Calculated properties

We ran HSE06 on Li on Al's site next to interstitial H in wurtzite AlN [P63mc] (charge 0, spin 1/2, about Cs symmetry, nucleus: N with 4 Al at 1.88 to 1.90 Å, 2.9 Å from the atom with the most spin, mean of 2 alike) and found that its ¹⁴N Fermi contact hyperfine constant is 2.84 MHz, its nitrogen-14 anisotropic hyperfine parameter (A∥ − a)/2 is 2.56 MHz, its ¹⁴N nuclear quadrupole coupling constant is 0.17 MHz, its EFG asymmetry parameter η is 0.49, its integrated spin magnetization in the atom's Voronoi volume is 0.043 electrons and its s-projected spin magnetization within the atom's PAW sphere is 0.002 electrons.